Within rev-vdW-DF2, the reaction Rh(MeCp)* + H* → Rh* + MeCpH* on Rh(211) (MeCpH: 1-methylcyclopentadiene) (remark: the saddle is only one stage's, and another may be higher; the barrier may be too low, as DFT didn't follow the whole path; DFT didn't follow the whole path) is found to have a Rh-C distance in the transition state (breaking bond) of 3.25 Å, a C-H distance in the transition state (forming bond) of 1.14 Å, a magnitude of the transition state's imaginary frequency (rigid slab) of 71 cm-1, a net Bader charge on the adsorbate in the transition state of -0.19 e and a zero-point correction to the forward barrier of 0.06 eV.